Computed values

We ran r²SCAN ΔSCF on r²SCAN+rVV10 geometries on a C atom (bonded to 3 H and C) of intact adsorbed butanal on dehydrated amorphous SiO2 with strained, exposed Si sites and 1.4 free OH/nm² (coverage 0.69 per nm²) (remark: not checked against measurements; one small patch, and a learned potential made the glass; the surface is metastable, as it has a lower form; at best metastable, as a reacted form is lower) and found that its core-level C 1s binding-energy shift (relative to C bonded to 3 H and C in gaseous butanal) is 0.37 eV, its initial-state part of the C 1s shift (relative to C bonded to 3 H and C in gaseous butanal) is 1.14 eV and its final-state (screening) part of the C 1s shift (relative to C bonded to 3 H and C in gaseous butanal) is -0.77 eV.